{"compound": "CO2 (carbon dioxide)", "space_group": "P42/mnm", "system": "initial structure: P42/mnm", "method": "DFT (LDA)", "theoretical E_gap [eV]": 6.32}